Simulation summary

We ran HISS + transition-state theory with a kT/h prefactor on a vacant oxygen site near the boundary between the Al2O3 overlayer and indium-terminated InAs(001) (0.4 Å into the amorphous Al2O3 from interface 1, the upper cation-terminated (001) face of InAs against Al2O3, total charge 0, reaction: the O vacancy + H2 → 2 H on its cations) (remark: one path at one site in one model; the H2 is bound to the site; an end point may not be fully relaxed; may include a change elsewhere in the stack; not checked against measurements) and found that its log10 of the reverse-reaction rate per second with zero-point vibrational energy correction, 125 °C is -1.5 and its log10 of the reverse-reaction rate per second with zero-point vibrational energy correction, 400 °C is 4.6. When an O atom (bonded to 4 In; 3.00 Å from the defect) at interstitial H (charge -1; as a hydroxyl; nearest metals In at 2.7 Å, In at 2.8 Å, Zn at 2.9 Å, In at 3.2 Å and In at 3.3 Å) in In-Ga-Zn oxide (amorphous, 10:1:1 metal atomic ratio) is calculated with r²SCAN (remark: not checked against measurements; a learned potential made the glass; it may ionize in a larger cell; metals trap two of the electrons, and in HSE06 such forms are almost never as stable as charge +1; without the cell's charged background, about 0.2 eV higher per unit of positive charge; with the core hole its sign may differ), the initial-state chemical shift of the O 1s binding energy from its mean in the defect-free film is -0.12 eV and the change in the atom's initial-state O 1s binding energy on introducing the defect is -0.26 eV. We ran rev-vdW-DF2 on WSSe bilayer on the AbA BcB-to-AbA CaC sliding path, upper layer S-W-Se and lower layer Se-W-S (bottom to top) (layers pressed together at 4 GPa, registry given from bottom to top, anions as capital letters) (remark: the same calculation in r2SCAN+rVV10 missed its lab check; sensitive to the choice of valence shells) and found that its shear domain wall width (Frenkel-Kontorova model) is 2.60 nm. When a Ni_Ti center in rutile TiO2 in P4_2/mnm is calculated with r²SCAN, the number of singly occupied orbitals in the +2 charge state is 0.0. We ran ωB97M-V/SMD//B3LYP-D4 on the first transition state in the wet etching of SiGe by F⁻(aq), modeled as Ge-Si bond breaking in the GeH2F-SiH3 cluster (3 further explicit waters, etchant at 1 mol/L, direct path with no adduct; at this point: Ge-F forms, Ge-O forms and Ge-Si breaks) and found that its Wiberg bond index (WBI) for the Ge-Si bond to the departing group is 0.22, its IAO-derived charge of the germanium center is 1.19 e and its charge of the departing Si atom in the intrinsic atomic orbital basis is -0.25 e. We ran PBEsol (partly with r2SCAN force constants) + T-matrix and Boltzmann transport on Ta on C's site in 4H-SiC in P63mc (4H polytype, quasi-cubic (k) C site, charge +2, 1 unpaired electron, Ta relaxed off the site, no free-carrier scattering, averaged over directions) (remark: the same calculation in r2SCAN missed its lab check on dopants that give free carriers; the defect's scattering is probably a little low; leaves out scattering by the defect's spin or reorientation; from a small supercell, whose images affect the defect strongly) and found that its defect density threshold for 10% suppression of κ_ph at T = 300 K is 7.5e+17 cm⁻³ and its defect density threshold for 50% suppression of κ_ph at T = 300 K is 1.3e+19 cm⁻³. When V_O with added S near the a-La2O3/a-SiO2 interface (0.5 Å from interface 1 on the amorphous La2O3 side) is calculated with TASK (remark: one site in one model; a metastable level in HSE06; includes a wider rearrangement of the stack; its depth differs with its charge; the same calculation in HSE06 missed its lab check), the (-1/-2) charge transition level above the VBM of amorphous La2O3 is 2.69 eV. We ran r2SCAN-D4//rev-vdW-DF2 on solid Ta(iPr-guan)(C5Me5)(NtBu) (P21/c molecular crystal with 4 formula units in the primitive unit cell) (remark: the same calculation in rev-vdW-DF2 missed its lab check on differences between like compounds) and found that its static sublimation energy without vibrational contributions is 117.1 kJ mol⁻¹, its sublimation enthalpy at 298 K from the static energy with a −2RT correction is 112.1 kJ mol⁻¹ and its change in D4 dispersion energy on sublimation (static, gas minus crystal) is 84.9 kJ mol⁻¹.